DFT results

We ran a fit to the RPA's screening (on r2SCAN's bands) on elpasolite BiNaCs₂Br₆ and found that its inverse screening length is 1.14 Å⁻¹.
We ran a fit to the RPA's screening (on r2SCAN's bands) on alpha-Bi2O3 (P21/c) and found that its inverse screening length is 1.30 Å⁻¹.
We ran a fit to the RPA's screening (on r2SCAN's bands) on FrLaO2 (P63/mmc) and found that its inverse screening length is 1.34 Å⁻¹.
When ZnCs₂GeS₄ (C2) is calculated with a fit to the RPA's screening (on r2SCAN's bands), the inverse screening length is 1.21 Å⁻¹.
When Na₂RbBP₂ (I4/mmm) is calculated with a fit to the RPA's screening (on r2SCAN's bands), the inverse screening length is 1.10 Å⁻¹.
When SnB2O3F2 (P31m) is calculated with a fit to the RPA's screening (on r2SCAN's bands), the inverse screening length is 1.44 Å⁻¹.
When LuBa₂SbO₆ (Fm-3m) is calculated with a fit to the RPA's screening (on r2SCAN's bands), the inverse screening length is 1.45 Å⁻¹.
We ran a fit to the RPA's screening (on r2SCAN's bands) on CsH (Pm-3m) and found that its inverse screening length is 1.16 Å⁻¹.
When In4As2Se3 (Imm2) is calculated with a fit to the RPA's screening (on r2SCAN's bands), the inverse screening length is 1.14 Å⁻¹.
We ran a fit to the RPA's screening (on r2SCAN's bands) on NaRbI₂ (R-3m) and found that its inverse screening length is 1.13 Å⁻¹.
When AlLiTe₂ (I-42d) is calculated with a fit to the RPA's screening (on r2SCAN's bands), the inverse screening length is 1.11 Å⁻¹.
When CdSiN2 (I-42d) is calculated with a fit to the RPA's screening (on r2SCAN's bands), the inverse screening length is 1.44 Å⁻¹.
We ran a fit to the RPA's screening (on r2SCAN's bands) on Ca₃SbN (Pm-3m) and found that its inverse screening length is 1.23 Å⁻¹.
We ran a fit to the RPA's screening (on r2SCAN's bands) on Hg2WTe2O8 (P-1) and found that its inverse screening length is 1.20 Å⁻¹.
We ran a fit to the RPA's screening (on r2SCAN's bands) on AgBaLiS₂ (P3m1) and found that its inverse screening length is 1.25 Å⁻¹.
We ran a fit to the RPA's screening (on r2SCAN's bands) on BiSI (Pmmn) and found that its inverse screening length is 1.11 Å⁻¹.
We ran a fit to the RPA's screening (on r2SCAN's bands) on BiBa₃N (R3m) and found that its inverse screening length is 1.16 Å⁻¹.
When Ge₂TeSe (Cm) is calculated with a fit to the RPA's screening (on r2SCAN's bands), the inverse screening length is 1.22 Å⁻¹.
We ran a fit to the RPA's screening (on r2SCAN's bands) on CdCa₄O₅ (I4/m) and found that its inverse screening length is 1.44 Å⁻¹.
We ran a fit to the RPA's screening (on r2SCAN's bands) on Bi₂O₂S (Pnnm) and found that its inverse screening length is 1.29 Å⁻¹.
We ran a fit to the RPA's screening (on r2SCAN's bands) on Na5Br2Cl3 (R-3m) and found that its inverse screening length is 1.21 Å⁻¹.
We ran a fit to the RPA's screening (on r2SCAN's bands) on c-BP and found that its inverse screening length is 1.41 Å⁻¹.
We ran a fit to the RPA's screening (on r2SCAN's bands) on InNaTe₂ (I-42d) and found that its inverse screening length is 1.06 Å⁻¹.
We ran a fit to the RPA's screening (on r2SCAN's bands) on Li4AgCl5 (R-3m) and found that its inverse screening length is 1.32 Å⁻¹.
We ran a fit to the RPA's screening (on r2SCAN's bands) on ScCuCs₂I₆ (Fm-3m) and found that its inverse screening length is 1.16 Å⁻¹.
We ran a fit to the RPA's screening (on r2SCAN's bands) on Sn₂Cs₂O₃ (Pm-3m) and found that its inverse screening length is 1.18 Å⁻¹.
When InSbO₃ (R3m) is calculated with a fit to the RPA's screening (on r2SCAN's bands), the inverse screening length is 1.33 Å⁻¹.
When In₂Ag₂SiSe₆ (Cc) is calculated with a fit to the RPA's screening (on r2SCAN's bands), the inverse screening length is 1.20 Å⁻¹.
When Be₂Bi₂O₅ (C2/c) is calculated with a fit to the RPA's screening (on r2SCAN's bands), the inverse screening length is 1.36 Å⁻¹.